First-principles data

transition-state theory on rev-vdW-DF2//r2SCAN+rVV10 gives the etch step (*O)2SiF2 + HCl(g) + NH3(g) → (*O)SiClF2 + *OH + NH3(g) (HCl breaking the Si-O back bond, with NH3 as the proton's relay; once the site has reacted with 1 HF) on (101) surface of α-cristobalite SiO₂ with a single-silanol density of 4.9 nm⁻² (1.63 nm² cell) (remark: r2SCAN+rVV10 missed its lab check on barriers; a higher saddle may lie on the way; a proton is already shared or passed in the adsorbed state; the products lie above the transition state; the saddle covers only a later part of the step) a log10 of the rate constant of crossing the barrier in s⁻¹ (from the adsorbed state, 25 °C) of -8.3, a log10 of the rate constant of crossing the barrier in s⁻¹ (from the adsorbed state, 250 °C) of 0.7 and a log10 of the rate constant of crossing the barrier in s⁻¹ (from the adsorbed state, 600 °C) of 5.5.
DD-PBE0 on HSE06 geometries predicts that Hf on La's site next to Hf on La's site in hexagonal La2O3 (space group P-3m1) (charge -1, spin 1/2, about C1 symmetry, nucleus: La with 7 O at 2.35 to 3.13 Å, 3.65 Å from the atom with the most spin) (remark: this charge is never the stable one; the cell is far too small for this state) has a net spin on the atom (in its Voronoi cell) of 0.131 electrons.
r2SCAN+rVV10//rev-vdW-DF2 predicts that CH₃ on Rh(111) with 2.5 Me-amd nm⁻² preadsorbed (1.57 nm² cell, Me-amd: N,N'-dimethylacetamidinate) (remark: the same calculation in rev-vdW-DF2 missed its lab check on clean surfaces; the slab's lower magnetic state isn't used; the clean surface's cell may differ in width) has a change in adsorption energy from the clean surface (positive if weaker) of 0.06 eV.
transition-state theory on r2SCAN+rVV10 gives the reaction Si-O + NH3 → Si-NH2 + H-O of one molecule with one Si-O bond in amorphous phase of HfSiO₄ (at one 1.62 Å bond picked as typical, with the attacked Si bonded to 4 O, and the leaving O to 2 Si at an angle of 133° to the bond) (remark: not checked against measurements; a learned potential made the glass; other bonds change too; includes the molecule's move from another atom, where it may react more easily; a higher saddle may lie on the way; the search may have missed a lower form; no tunnelling or back reaction) a log10 of the prefactor in s⁻¹ (including the zero-point term, 25 °C) of 14.7, a log10 of the prefactor in s⁻¹ (including the zero-point term, 400 °C) of 13.5 and a log10 of the prefactor in s⁻¹ (including the zero-point term, 900 °C) of 13.1.
GGA-PBEsol predicts that a kink in the [1-10]-oriented step on the (110) surface of iridium (Ir) (space group No. 225) (unreconstructed, from the vicinal (15 17 -3) surface with kinks 8.1 Å apart and terraces 10.2 Å wide, mean over the Ir atoms with 11 neighbours within 3.25 Å) has an outward displacement from the bulk site (normal to the vicinal surface) of 0.04 Å, a mean change in its bond lengths from the bulk of -0.3 % and a centre of its occupied d states (relative to the Fermi level) of -3.69 eV.
r2SCAN+rVV10 on rescaled r2SCAN geometries predicts that Ar trapped at a vacancy of Al in TiAl3 (space group I4/mmm) (the lowest of the inequivalent Al sites, Ar next to 4 Ti and 8 Al) (remark: not checked against measurements; the lowest interstitial has a host atom off its site, which may take a high barrier to reach; in the undisturbed crystal it would dissolve less, bind to vacancies much more strongly and perhaps move faster) has a binding energy of interstitial Ar to the vacancy (positive if they attract, without zero-point energy) of 4.76 eV and a binding energy of interstitial Ar to the vacancy (positive if they attract, with zero-point energy from r2SCAN) of 4.76 eV.
GGA-PBEsol gives polar orthorhombic (Pca21) Hf0.5Zr0.5O2 with Be on 3.12% of the cation sites and compensating vacancies on 1.56% of the O sites ((001) film at 0% biaxial strain, one quasi-random Zr16Hf15BeO63 cell, uniform polarization reversal through the tetragonal structure) (remark: the same calculation in r2SCAN+rVV10 missed its lab check; the tetragonal structure is distorted; real films switch at far lower fields) an intrinsic coercive field from the path's steepest slope (forward) of 11.5 MV/cm and an intrinsic coercive field from the path's steepest slope (backward) of 9.0 MV/cm.
PW6B95-D3(BJ)//ωB97X-D3(BJ) predicts that the product complex of the gas-phase ligand exchange Ir(CH2CHCHCH2)Cp + Al(CH3)3 → Ir(CH2CHCHCH2)(CH3) + Al(CH3)2Cp (singlet) (remark: not checked against measurements) has an enthalpy at 298 K relative to the separated reactants of 22.2 kJ/mol.
LAK on r2SCAN geometries predicts that an O atom (bonded to 3 Ga; 2.86 Å from the defect) at interstitial H (charge -1; as a hydroxyl; nearest metals Ga at 2.4 Å, Ga at 2.6 Å, Ga at 3.0 Å, Ga at 3.4 Å and Ga at 3.4 Å) in Ga₂O₃ (amorphous) (remark: such values missed their lab check; a learned potential made the glass; metals trap two of the electrons; includes a lasting rearrangement of the glass) has a quadrupole coupling C_Q of ¹⁷O of 5.95 MHz.
LAK with a full core hole on r2SCAN geometries gives an O atom (neighbours In at 2.06 Å (which has 4 O), In at 2.21 Å (6 O), In at 2.24 Å (5 O), In at 2.25 Å (6 O); 2.52 Å from the defect) at an O vacancy (charge +2; the missing O was bonded to 3 In and 1 Zn; nearest metals Zn at 2.2 Å, In at 2.4 Å, In at 2.5 Å, In at 2.6 Å and In at 3.0 Å) in amorphous In-Ga-Zn oxide (In:Ga:Zn = 5:1:3) (remark: such values missed their lab check; a learned potential made the glass) a shift of the onset of the O K-edge absorption (relative to the same atom without the defect) of -0.13 eV and a shift of the centroid of the O K-edge absorption (relative to the same atom without the defect) of 0.17 eV.
ωB97M-V/SMD//B3LYP-D4 with no outer waters predicts that aqueous [La(C10H12N2O8)(H2O)3]⁻ (roughly capped square antiprismatic, singlet, ligand bound by 2 amine N and 4 carboxyl O; ligand, in any protonation state: ethylenediaminetetraacetate) has a lowest Wiberg bond order from La to the ligand's carboxyl O of 0.27, a highest Wiberg bond order from La to the ligand's carboxyl O of 0.37, a lowest Wiberg bond order from La to the ligand's amine N of 0.20, a highest Wiberg bond order from La to the ligand's amine N of 0.21, a lowest Wiberg bond order from La to water of 0.15 and a highest Wiberg bond order from La to water of 0.21.
r2SCAN with half a core hole predicts that an O atom (neighbours Ga at 1.84 Å (which has 4 O), Zn at 1.99 Å (4 O), In at 2.11 Å (6 O); 2.58 Å from the defect) at an O vacancy (charge 0; the missing O was bonded to 2 Ga and 1 Zn; nearest metals Ga at 1.5 Å, Ga at 1.6 Å, Zn at 2.2 Å, Zn at 3.6 Å and Zn at 3.6 Å) in In-Ga-Zn oxide (amorphous, 1:4:1 metal atomic ratio) (1 eV broadening, energy scale calibrated to ZnO's measured peak) (remark: not checked against measurements; a learned potential made the glass) has a peak cross-section of the O K-edge absorption (1st of 3 peaks) of 1.09 Mb, a peak cross-section of the O K-edge absorption (2nd of 3 peaks) of 1.01 Mb and a peak cross-section of the O K-edge absorption (3rd of 3 peaks) of 0.52 Mb.